Calculated properties

sulphotsumoite (Bi3Te2S), Sn_{Bi} (next to 6 Te), sublattice concentration 1/18 / r2SCAN+D3(BJ) / unit-cell edge length a: 4.302 Å / c: 23.89 Å / average bond length at the dopant site (6 nearest neighbors): 3.122 Å / volume change per atom: -0.573 %
SrNiO3 in Pm-3m, Co substituting for Ni, 1 in 8 / r²SCAN / unit-cell edge length a: 3.798 Å / average bond length at the dopant site (6 nearest neighbors): 1.899 Å / volume change per atom: -0.260 %
Yb4As3 in I-43d / r²SCAN / unit-cell edge length a: 8.769 Å; vs measured: a = 8.789 Å
Al3BP2As2 in Pmm2 / r²SCAN / unit-cell edge length a: 3.743 Å / cell parameter along the b axis: 3.765 Å / c: 10.97 Å
Mo5B2P in Fmmm / r²SCAN / unit-cell edge length a: 8.437 Å / cell parameter along the b axis: 8.445 Å / c: 11.10 Å
Cu2GeTe3, (010) film, about 13 Å thick / GGA-PBEsol / unit-cell edge length a: 4.269 Å / cell parameter along the b axis: 5.862 Å / mean nearest-neighbor separation: 2.509 Å / out-of-plane distance between the outermost atoms: 10.80 Å
TaMoIr2 in P4/mmm, Mn substituting for Ir, 1 in 16 / r²SCAN / unit-cell edge length a: 3.954 Å / c: 3.906 Å / average bond length at the dopant site (12 nearest neighbors): 2.796 Å / volume change per atom: 0.005 %
PtPd9Ag2 in P4/mmm, Zn_{Ag}, sublattice concentration 1/4 / r²SCAN / unit-cell edge length a: 3.910 Å / c: 11.88 Å / average bond length at the dopant site (12 nearest neighbors): 2.751 Å / volume change per atom: -1.009 %
HfGa7 in Fm-3m / r²SCAN / unit-cell edge length a: 8.218 Å
Pd2Si in Fm-3m / r²SCAN / unit-cell edge length a: 5.686 Å / crystallographic density D_x: 8.707 g/cm^3 / mean nearest-neighbor separation: 2.462 Å / shortest interatomic distance d_min: 2.462 Å; vs measured: Pd2Si (hexagonal, large cell, P-62m): density 9.46 g/cm³
TaNbC2 in P-6m2 / r²SCAN / unit-cell edge length a: 3.697 Å / c: 4.426 Å
MgAu2F8 in P2_1/c / r²SCAN / unit-cell edge length a: 5.495 Å / cell parameter along the b axis: 5.541 Å / c: 10.70 Å
Rb2AcOsO6 in Fm-3m, Ba_{Rb}, sublattice concentration 1/8 / r²SCAN / unit-cell edge length a: 8.702 Å / average bond length at the dopant site (12 nearest neighbors): 2.998 Å / volume change per atom: -0.191 %
Na2TlFeO4 in P2/m / r²SCAN / unit-cell edge length a: 5.572 Å / cell parameter along the b axis: 3.205 Å / c: 5.704 Å
ilmenite-type CaSnO3, Ir_{Ca}, sublattice concentration 1/8 / r²SCAN / unit-cell edge length a: 5.495 Å / c: 15.16 Å / average bond length at the dopant site (6 nearest neighbors): 2.197 Å / volume change per atom: -1.214 %
TiTaNb3 in P-1 / r²SCAN / unit-cell edge length a: 4.616 Å / cell parameter along the b axis: 5.768 Å / c: 7.338 Å